Simulation summary

When orthorhombic LaNi<sub>4</sub>Si (space group Cmmm, No. 65) is calculated with v2-sregTM, the reflectance at 589 nm is 59.77 %, the refractive index at 589 nm is 2.417, the extinction coefficient at 589 nm is 3.515, the refractive index at 193 nm is 1.502 and the extinction coefficient at 193 nm is 1.887.
We ran vdW-DF2 on Sr2Co2GeSi (space group P4mm) and found that its reflectance at 589 nm is 39.82 %, its refractive index at 589 nm is 2.037, its extinction coefficient at 589 nm is 2.078, its refractive index at 193 nm is 1.514 and its extinction coefficient at 193 nm is 1.386.
We ran LAK on Au6InSn (space group P-6m2) and found that its reflectance at 589 nm is 73.25 %, its refractive index at 589 nm is 1.573, its extinction coefficient at 589 nm is 4.112, its refractive index at 193 nm is 1.350 and its extinction coefficient at 193 nm is 1.642.
When tetragonal BaSrCo<sub>4</sub>P<sub>8</sub> (space group P4/mmm, No. 123) (ε<sub>biax</sub> = +2% in the (001) plane) is calculated with PBEsol, the reflectance at 589 nm is 43.47 %, the refractive index at 589 nm is 2.977, the extinction coefficient at 589 nm is 2.291, the refractive index at 193 nm is 2.079 and the extinction coefficient at 193 nm is 1.898.
When trigonal Hf<sub>3</sub>Ta<sub>2</sub>WN<sub>6</sub> (space group P3m1, No. 156) is calculated with r²SCAN-L, the reflectance at 589 nm is 40.26 %, the refractive index at 589 nm is 3.137, the extinction coefficient at 589 nm is 1.972, the refractive index at 193 nm is 2.659 and the extinction coefficient at 193 nm is 1.673.
We ran r2SCAN on tetragonal Ni<sub>5</sub>AgP (space group P4/mmm, No. 123) and found that its reflectance at 589 nm is 61.10 %, its refractive index at 589 nm is 2.438, its extinction coefficient at 589 nm is 3.640, its refractive index at 193 nm is 1.591 and its extinction coefficient at 193 nm is 1.637.
We ran PBEsol on orthorhombic Ag<sub>3</sub>GeS<sub>4</sub> (space group Pmn2<sub>1</sub>, No. 31) (uniaxial [001] strain of -1%) and found that its reflectance at 589 nm is 18.93 %, its refractive index at 589 nm is 2.498, its extinction coefficient at 589 nm is 0.298, its refractive index at 193 nm is 2.213 and its extinction coefficient at 193 nm is 1.586.
We ran r2SCAN on monoclinic Ba<sub>3</sub>MoSe<sub>6</sub> (space group C2/m, No. 12) and found that its reflectance at 589 nm is 23.00 %, its refractive index at 589 nm is 1.966, its extinction coefficient at 589 nm is 1.190, its refractive index at 193 nm is 1.721 and its extinction coefficient at 193 nm is 1.539.